Task: estimate the HSE06 result for an O vacancy with added 2 H near the interface of amorphous HfO2 on amorphous SiO2 (0.3 Å into the amorphous HfO2 from interface 1) (remark: one site in one model; a lower structure may be missing; not checked against measurements).
Answer: binding energy (positive if bound) relative to 2 separate atoms of interstitial H 4.0 Å into the amorphous SiO2, Fermi level at mid-gap of amorphous HfO2 1.11 eV

Q: What does PW6B95-D3(BJ)//ωB97X-D3(BJ) (ωB97X-V for some structures) give for the product complex of the gas-phase oxygen transfer Ru(PhEt) + N2O → RuO(PhEt) + N2 (triplet; PhEt: ethylbenzene) (remark: not checked against measurements)?
A: The enthalpy relative to the separated reactants at 298 K is -294.2 kJ/mol.